Simulation summary

We ran r2SCAN molecular dynamics on one impact of a neutral 50 eV Xe atom on bare monoclinic HfO2(-111) (incident along the normal, on a line that passes 0.80 Å from O 1.2 Å below the top and 1.59 Å from Hf 1.2 Å below the top, slab at 0 K, at the moment of the greatest force on the projectile) (remark: one trajectory, not a mean) and found that its force felt by the impacting particle is 39.6 eV/Å, its nearest-neighbour projectile–Hf separation d$_{NN}$ is 1.95 Å, its depth of the incident particle beneath the highest host atom (negative when above) is 0.22 Å and its projectile kinetic energy is 21.22 eV.

When one impact of a neutral 25 eV Ar atom on Cu(100) without adsorbates (incident along the normal, on a line that passes 0.95 Å from Cu at the top and 1.75 Å from Cu at the top, slab at 0 K, at the moment of the greatest force on the projectile) is calculated with r2SCAN molecular dynamics (remark: one trajectory, not a mean), the force felt by the impacting particle is 40.0 eV/Å, the nearest-neighbour projectile–Cu separation d$_{NN}$ is 1.50 Å, the depth of the incident particle beneath the highest host atom (negative when above) is -0.92 Å and the projectile kinetic energy is 9.41 eV.